Simulation summary

Calculations on tetragonal HfN2 (hafnium nitride) (space group #140) with r2SCAN yield a calculated density of 11.74 g/cm3, an energy relative to competing phases of 495 meV/atom, a cohesive energy of 6.28 eV atom⁻¹ and a DOS at EF of 0.11 per eV per atom.